{"formula": "Mg4CsAs3", "sg": "P4/mmm", "xc": "DFT-PBEsol", "electron effective mass m* [m_0]": 0.34}
{"formula": "Ga4SiGeSe2", "sg": "I-4", "xc": "hybrid DFT (HSE06)", "electron effective mass m* [m_0]": 0.08}